DFT results

## PtPdNi2Si4 (space group Pm, #6), (010) plane strained biaxially by +2%
LDA results
density of states within about 0.2 eV of the Fermi level: 0.333 states/eV per atom
energy relative to the unstrained cell: 6.568 meV/atom
mean in-plane stress, positive in tension: 4.096 GPa

## AlSc2Ga3N6 (space group P3m1)
HSEsol results
calculated band gap: 2.55 eV

## Cd2Cl3Br (space group P3m1)
PET-MAD-S 1.6+D3(BJ) (machine-learned potential) results
remark: without LO-TO splitting
highest zone-center phonon: 234 cm⁻¹

## magnetite (Fe3O4), (001) plane strained biaxially by -1.2%
GGA-PBE results
remark: not the ground state; doubtful
density of states within about 0.4 eV of the Fermi level: 1.001 states/eV per atom
energy relative to the unstrained cell: 1.208 meV/atom